## baddeleyite-type hafnium(IV) oxide
PBE results
remark: doubtful: it includes the strain energy of another functional's geometry
energy relative to the fluorite phase: -80.10 meV/atom